{"compound": "Na3Cl2I", "space_group": "P-3m1", "system": "under biaxial strain of +2.4% in the (0001) plane", "method": "PBE", "ε_s": 8.4}
{"compound": "Pt3PdGeSi3", "space_group": "Pm", "system": "under biaxial strain of +3% in the (100) plane", "method": "PBEsol", "longest center-to-vertex distance in the Pd coordination polyhedron [Å]": 3.072, "relative change in the (100) interplanar spacing [%]": -2.610}